Simulation summary

At the r2SCAN+rVV10 with HSE06 band edges level, the cubic antiperovskite Ca3PN(110)/palmierite-type Ba3V2O8(01-12) interface shows a VBM of Ca3PN relative to Ba3V2O8 of 4.63 eV and a CBM of Ca3PN relative to Ba3V2O8 of 0.91 eV.